First-principles data

Cl adsorbed on clean Si(111)-2×2 (adatom and rest-atom structure), 10.4 atoms/nm², removal of one surface atom as SiCl2(g), 1.53 nm² cell | HSE06//r2SCAN+rVV10 (remark: not checked against measurements; a rebuilt layer, which a real surface needn't reach; an upper bound) | minimum removal energy over the sites sampled, any ligands coming from the surface: 1.36 eV
initially unpassivated, dimerized germanium (100) in the buckled p(2×2) structure, after adsorbing 3.1 sulfur atoms per nm², removal of one surface atom as Ge(g), 1.28 nm² cell | HSE06//r2SCAN+rVV10 (remark: not checked against measurements; a rebuilt layer, which a real surface needn't reach; an upper bound) | minimum removal energy over the sites sampled, any ligands coming from the surface: 4.68 eV